Simulation summary

DFT-r2SCAN predicts that CuMnSeS (R3m) has a formation energy of -0.62 eV atom⁻¹.

r2SCAN+rVV10 gives C13H10ClNO3S (P-1) a formation energy of -0.19 eV atom⁻¹.

r2SCAN+U predicts that Cs2NaPu3O12 (R-3m) has a formation energy of -2.31 eV atom⁻¹.

r2SCAN+rVV10 predicts that C15H17N3O2 (P-1) has a formation energy of -0.14 eV atom⁻¹.

DFT-r2SCAN predicts that ZrNbV2Ge2 (P4mm) has a formation energy of -0.64 eV atom⁻¹.

DFT-r2SCAN predicts that Rb2NiCo2S4 (Fmmm) has a formation energy of -0.82 eV atom⁻¹.

DFT-r2SCAN predicts that RbAcTe2O8 (C2/m) has a formation energy of -1.84 eV atom⁻¹.

DFT-r2SCAN gives MoMn3N (Pm-3m) a formation energy of -0.11 eV atom⁻¹.

DFT-r2SCAN gives La4CuZnRh2O12 (P-1) a formation energy of -2.41 eV atom⁻¹.

r2SCAN+rVV10 predicts that C12H12CdN4O5S (P-1) has a formation energy of -0.36 eV atom⁻¹.

DFT-r2SCAN predicts that AgTeO4 (P-1) has a formation energy of -0.65 eV atom⁻¹.

DFT-r2SCAN gives Sc2AgGa9 (P4/mmm) a formation energy of -0.27 eV atom⁻¹.

DFT-r2SCAN gives Heusler DyPd2Sn a formation energy of -0.91 eV atom⁻¹.

DFT-r2SCAN gives Hf5C4O (C2/m) a formation energy of -1.47 eV atom⁻¹.

DFT-r2SCAN gives Ba3IrZn2 (Pnma) a formation energy of -0.26 eV atom⁻¹.

DFT-r2SCAN gives Zn2Ga3Al2 (Immm) a formation energy of 0.10 eV atom⁻¹.